Calculated properties

Q: What does PBEsol give for Al₃PAs₂ in Cmc2₁ (-1.5% uniaxial strain along [010])?
A: The εs is 11.2.

Q: What does LDA give for HfSnO₄ in Cmmm (+2% biaxial strain in the (001) plane)?
A: The εs is 18.0.

Task: estimate the PBEsol result for ScGa2AlO6 in R3.
Answer: εs 15.3

Task: estimate the PBE result for LaYGa₂O₆ in P-3m1.
Answer: εs 23.7

Task: estimate the PBE result for LuBi₂O₄Cl in P4/mmm (-1.5% biaxial strain in the (001) plane).
Answer: εs 23.5

Task: estimate the LDA result for Al₃AsSb₂ in I-4m2 (remark: doubtful).
Answer: εs 13.0

Task: estimate the PBE result for ordered Cd₀.₅Zn₀.₅Te in P-4m2 (+1.6% uniaxial strain along [001], other dimensions held) (remark: doubtful).
Answer: εs 13.5

Task: estimate the LDA result for SnS2 in I-42d.
Answer: εs 12.2
Measurements on SnS2 (P-3m1) find a static permittivity of 6.2 (along c, infrared reflectivity).